Computed values

At the N12 level, a rhombohedral RbBrF2(11-20) slab (R-3m) (slab thickness = 9.1 Å) shows an ionisation energy of 5.9 eV.
According to r2SCAN meta-GGA, Rh5Zn4Si (P4/mmm) has a V/N of 13 Å³ per atom.
According to PET-OMat-S (machine-learned potential), Zr10Ga2CdIn3 (Fmm2) has an E_f of -0.3 eV atom⁻¹.
According to r2SCAN+SOC, a rhombohedral RhPt3(11-20) slab (R-3m) (slab thickness = 5.5 Å) has a workfunction of 5.3 eV.
According to DFT (PBEsol), monoclinic Sc3Sb2Te (C2/m) (remark: doubtful: it relaxed to a cell whose proportions differ from the given one's by over 8%) has a lowest ω_opt(Γ) (< 0 if imaginary) of 59.88 cm^-1.
According to BEEF-vdW, hexagonal Ti3AuN2 (P63/mmc) has a near-Fermi-level density of states (DOS, window half-width ≈ 0.4 eV) of 0.603 states/eV per atom.
At the r2SCAN+rVV10 level, a neutral missing Co atom (VCo) (next to 2 Al, 6 Co and 4 Ti) in tetragonal Ti2Co3Al3 (P4mm) (relative to the pure elements, supercell of 32 atoms) shows a formation enthalpy of 1.4 eV.
At the HSE06+D3(BJ) level, Br replacing Te (BrTe) in monoclinic ZrSeTe (P21/m) (x_Br = 6.25%) shows a calculated largest spacing between adjacent energy levels near the Fermi level of 0.234 eV and a calculated occupied-unoccupied gap of 0.000 eV.
At the r2SCAN meta-GGA level, MgCd2SSe2 (Imm2) shows an E_f of -1.0 eV atom⁻¹.
According to r2SCAN+SOC, a cubic La6In2N(111) slab (Fm-3m) (slab thickness = 11.6 Å) has a workfunction of 3.0 eV.
According to HSE06 hybrid DFT, orthorhombic Zn5Se2Te3 (Imm2) has a calculated largest spacing between adjacent energy levels near the Fermi level of 1.871 eV and a calculated occupied-unoccupied gap of 1.871 eV.
At the r2SCAN meta-GGA level, trigonal Ni6Cu3Sn2Sb (P-3m1) shows an E_f of -0.1 eV atom⁻¹.